{"compound": "Pd (100) [Fm3̄m]/LaAlO₃ (110) [Pm3̄m] junction, fit 3", "method": "r2SCAN+rVV10", "remark": "this method failed a lab check: work of separation", "ideal work of separation (W_sep) [J m-2]": 1.50}
{"compound": "AlOCl/WTe₂ van der Waals heterostructure", "method": "r2SCAN+rVV10 with HSE06 band edges", "remark": "this method failed a lab check: barrier for holes", "valence band offset ΔEv (positive if lower in AlOCl) [eV]": 4.23}
{"compound": "Bi₂TeO₆ (010) [Cmce]/ZnAl₂Se₄ (100) [I4̄] heterojunction, fit 2", "method": "r2SCAN+rVV10 with HSE06 band edges", "valence band offset ΔEv (positive if lower in ZnAl₂Se₄) [eV]": -1.27, "conduction band offset ΔEc (positive if lower in ZnAl₂Se₄) [eV]": -1.53}
{"compound": "VP (101̄0) [P6₃/mmc]/Rb₂HgO₂ (001) [I4/mmm] junction", "method": "r2SCAN+rVV10", "shortest film–substrate distance [angstrom]": 3.48, "interface dipole potential [eV]": 1.88}
{"compound": "TaO₂ (100) [P4₂/mnm]/Cu (110) [Fm3̄m] junction, fit 2", "method": "r2SCAN+rVV10", "ideal work of separation (W_sep) [J m-2]": 1.24, "shortest film–substrate distance [angstrom]": 1.91, "contact potential difference Φ(TaO₂) − Φ(Cu) [eV]": 0.00969}
{"compound": "GaAs0.875P0.125/AlAs0.75P0.25 on GaAs(001)", "method": "HSE06 with spin–orbit coupling", "conduction band offset ΔEc (positive if lower in GaAs₀.₈₇₅P₀.₁₂₅) [eV]": -0.102, "valence band offset ΔEv (positive if lower in AlAs₀.₇₅P₀.₂₅) [eV]": 0.642, "computed energy gap of GaAs₀.₈₇₅P₀.₁₂₅ [eV]": 1.40, "computed energy gap of AlAs₀.₇₅P₀.₂₅ [eV]": 1.94}
{"compound": "Nb (111) [Im3̄m]/HfW₂ (111) [Fd3̄m] junction", "method": "r2SCAN+rVV10", "ideal work of separation (W_sep) [J m-2]": 5.65, "shortest film–substrate distance [angstrom]": 2.68, "contact potential difference Φ(Nb) − Φ(HfW₂) [eV]": -1.24}
{"compound": "La3BiO6", "space_group": "R-3", "method": "r2SCAN meta-GGA", "atomic volume [A^3/atom]": 18.1}
{"compound": "copper germanium telluride", "space_group": "No. 44", "system": "partner: sapphire(0001), face: (1 0 1)", "method": "r2SCAN+rVV10", "Wad on sapphire(0001) (r²SCAN+rVV10) [J m-2]": 0.66, "r2SCAN+rVV10 ratio of work of adhesion on sapphire(0001) to work of cohesion": 0.71}
{"compound": "CuMnAs (001) [P4/nmm]/Si₃Ge (110) [P4̄m2] [diamond structure (100)] junction", "method": "r2SCAN+rVV10", "shortest film–substrate distance [angstrom]": 2.32, "interface dipole potential [eV]": -0.552}
{"compound": "Mn₂Au (001) [I4/mmm]/CdTe (100) [F4̄3m] junction", "method": "r2SCAN+rVV10", "remark": "this method failed a lab check: work of separation", "ideal work of separation (W_sep) [J m-2]": 1.55}
{"compound": "Ho₂O₂Se (0001) [P3̄m1]/Ta₃N₅ (001) [Cmcm] junction", "method": "r2SCAN+rVV10", "ideal work of separation (W_sep) [J m-2]": 1.99, "shortest film–substrate distance [angstrom]": 1.94, "interface dipole potential [eV]": 0.164}
{"compound": "MoS₂ (0001) [P6₃/mmc]/SrSb₂O₆ (112̄0) [P3̄1m] heterojunction", "method": "r2SCAN+rVV10 with HSE06 band edges", "valence band offset ΔEv (positive if lower in SrSb₂O₆) [eV]": 3.05, "conduction band offset ΔEc (positive if lower in SrSb₂O₆) [eV]": -0.363}
{"compound": "Bi (0001)/monolayer SnSe", "method": "r2SCAN+rVV10", "energy per unit area to separate the interface into unrelaxed slabs [J m-2]": 0.384, "interfacial separation d_int [angstrom]": 3.16, "WF of the contact [eV]": 4.06, "change in E_vac after adding the 2D layer [eV]": 0.0696}
{"compound": "Pmmn CuTe(001) on P-3m1 Mg3Sb2(0001)", "method": "r2SCAN+rVV10", "shortest film–substrate distance [angstrom]": 2.96, "interface dipole potential [eV]": 0.807}
{"compound": "GdVO₄ (110) [I4₁/amd]/CsBr (110) [Pm3̄m] junction", "method": "r2SCAN+rVV10", "ideal work of separation (W_sep) [J m-2]": 0.327, "shortest film–substrate distance [angstrom]": 2.96, "interface dipole potential [eV]": 1.11}
{"compound": "Cr₃Si/ZnS (001) stack", "method": "r2SCAN with HSE06 band edges", "remark": "this method failed a lab check: a barrier's change between two contacts on one III–V crystal; this method failed a lab check: a barrier's change between two nitrides or other such compounds on Si or Ge", "electron barrier height [eV]": 0.863, "hole barrier height [eV]": 2.50}
{"compound": "P-4m2 CdZnTe2(112) [zincblende (110)] on P-3m1 MgCl2(0001)", "method": "r2SCAN+rVV10", "ideal work of separation (W_sep) [J m-2]": 0.138, "shortest film–substrate distance [angstrom]": 3.71, "interface dipole potential [eV]": 0.0827}
{"compound": "Fm-3m TiN(100) on Fd-3m Si(110), fit 3", "method": "r2SCAN+rVV10", "shortest film–substrate distance [angstrom]": 1.84, "interface dipole potential [eV]": -2.32}
{"compound": "Fe₃Al₂Si₄ (010) [Cmcm]/InAs (110) [F4̄3m] junction", "method": "r2SCAN+rVV10", "remark": "this method failed a lab check: work of separation", "ideal work of separation (W_sep) [J m-2]": 1.67}
{"compound": "MgPd (100) [Pm3̄m]/ScPO₄ (110) [I4₁/amd] junction", "method": "r2SCAN+rVV10", "shortest film–substrate distance [angstrom]": 2.05, "interface dipole potential [eV]": -0.661}
{"compound": "Fm-3m K2O(110) on I-42d CuGaS2(110)", "method": "r2SCAN+rVV10 with HSE06 band edges", "valence band offset ΔEv (positive if lower in CuGaS₂) [eV]": -0.381, "conduction band offset ΔEc (positive if lower in CuGaS₂) [eV]": 0.650}
{"compound": "MgAu (110) [Pm3̄m]/Cu₃Sn (100) [Pmmn] junction", "method": "r2SCAN+rVV10", "ideal work of separation (W_sep) [J m-2]": 1.99, "shortest film–substrate distance [angstrom]": 2.67, "contact potential difference Φ(MgAu) − Φ(Cu₃Sn) [eV]": -0.654}
{"compound": "ZnGa₂O₄ (111) [Fd3̄m]/6H SiC (0001)A junction, fit 2", "method": "r2SCAN+rVV10", "ideal work of separation (W_sep) [J m-2]": 6.11, "shortest film–substrate distance [angstrom]": 1.71, "interface dipole potential [eV]": -1.93}
{"compound": "TaB (111) [Cmcm]/NaMgF₃ (001) [Pnma] interface", "method": "r2SCAN+rVV10 with HSE06 band edges", "remark": "this method failed a lab check: a barrier's change between two metals on one substrate", "electron barrier height [eV]": 2.62, "hole barrier height [eV]": 6.99}
{"compound": "SrZnO₂ (001) [Pnma]/CuGaO₂ (112̄0) [R3̄m] junction", "method": "r2SCAN+rVV10", "ideal work of separation (W_sep) [J m-2]": 1.29, "shortest film–substrate distance [angstrom]": 1.93, "interface dipole potential [eV]": -0.607}
{"compound": "BiGeTe3", "space_group": "P-31m", "system": "(0001) surface", "method": "r2SCAN+D4", "surface energy γ [J m-2]": 0.11}
{"compound": "Pnna GeAsSe(001) on Fd-3m Ca2Ta2O7(100)", "method": "r2SCAN+rVV10", "ideal work of separation (W_sep) [J m-2]": 0.312, "shortest film–substrate distance [angstrom]": 2.55}
{"compound": "V₃Sn (100) [Pm3̄n]/Mo₂N (001) [I4₁/amd] junction", "method": "r2SCAN+rVV10", "ideal work of separation (W_sep) [J m-2]": 3.74, "shortest film–substrate distance [angstrom]": 1.92, "contact potential difference Φ(V₃Sn) − Φ(Mo₂N) [eV]": -0.125}
{"compound": "LaMg (110) [Pm3̄m]/GaP (110) [F4̄3m] junction", "method": "r2SCAN+rVV10", "shortest film–substrate distance [angstrom]": 2.77, "interface dipole potential [eV]": -1.21}
{"compound": "InTaO₄ (110) [P2/c]/Ba₂TiO₄ (101̄) [P2₁/c] heterojunction", "method": "r2SCAN+rVV10 with HSE06 band edges", "valence band offset ΔEv (positive if lower in Ba₂TiO₄) [eV]": -0.111, "conduction band offset ΔEc (positive if lower in Ba₂TiO₄) [eV]": -0.516}
{"compound": "MgTiO₃ (101̄4) [R3̄]/CuGaS₂ (110) [I4̄2d] heterojunction", "method": "r2SCAN+rVV10 with HSE06 band edges", "valence band offset ΔEv (positive if lower in CuGaS₂) [eV]": -3.17, "conduction band offset ΔEc (positive if lower in CuGaS₂) [eV]": -0.0848}